When Pnnm CuSe2(101) on P42/mnm TiO2(110) is calculated with r²SCAN+rVV10 (remark: this method failed a lab check: work of separation), the work of interfacial separation is 0.33 J/m².
When Cmcm InPO4(011)/I-42d ZnGeP2(100) is calculated with r²SCAN+rVV10, the work of interfacial separation is 1.09 J/m², the closest atomic contact across the interface is 2.09 Å and the interface dipole barrier is 0.63 eV.
When P-3m1 Pr2O2S(0001)/I4/mmm Ba2HfS4(001) is calculated with r²SCAN+rVV10, the work of interfacial separation is 0.70 J/m², the closest atomic contact across the interface is 2.57 Å and the interface dipole barrier is 0.21 eV.
When a film of Pt(001) on PbWO4(101) is calculated with r²SCAN+rVV10 (remark: this method failed a lab check: a work of adhesion's change between two substrates), the work of separation (WoS) is 0.86 J/m², the effective work of adhesion min(W_sep, 2γ_metal) is 0.86 J/m² and the contact angle (CA) is 131 degrees.
We ran r²SCAN+rVV10 on I4/mcm W5Si3(110)/F-43m GaSb(110) (remark: this method failed a lab check: work of separation) and found that its work of interfacial separation is 2.37 J/m².
When P6_3/mmc MoSe2(0001)/Fm-3m AgBr(100) is calculated with r²SCAN+rVV10, the work of interfacial separation is 0.40 J/m², the closest atomic contact across the interface is 3.38 Å and the interface dipole barrier is -0.31 eV.
When Cmcm DyCl3(001)/Pnma YScO3(001) is calculated with r²SCAN+rVV10, the work of interfacial separation is 1.04 J/m², the closest atomic contact across the interface is 2.22 Å and the interface dipole barrier is 2.30 eV.
We ran r²SCAN+rVV10 on P6_3/mmc Ti3Al(10-10)/Pmmn Ag3Sn(001) and found that its work of interfacial separation is 3.15 J/m², its closest atomic contact across the interface is 2.82 Å and its contact potential difference Φ(film) − Φ(substrate) is 0.06 eV.
When Fm-3m CoSi2(110) on Pnna SnWO4(010) is calculated with r²SCAN+rVV10 (remark: this method failed a lab check: work of separation), the work of interfacial separation is 0.63 J/m².
We ran r²SCAN+rVV10 on Fddd TiSi2(001)/P6_222 NbSi2(0001) and found that its work of interfacial separation is 4.91 J/m², its closest atomic contact across the interface is 2.55 Å and its contact potential difference Φ(film) − Φ(substrate) is -0.47 eV.
We ran r²SCAN+rVV10 on R-3c Fe2O3(0001)/R-3m Bi2Se3(0001) and found that its work of interfacial separation is 0.69 J/m², its closest atomic contact across the interface is 2.54 Å and its interface dipole barrier is -1.03 eV.
When F-43m TbNiSb(110)/Imma Zn2SnO4(100) [spinel (110)] is calculated with r²SCAN+rVV10, the work of interfacial separation is 2.09 J/m², the closest atomic contact across the interface is 2.22 Å and the interface dipole barrier is -0.75 eV.